DFT results

ZnSnSe2 in P-6m2 was studied in HSE06@PBE, where its calculated bandgap equals 0.91 eV.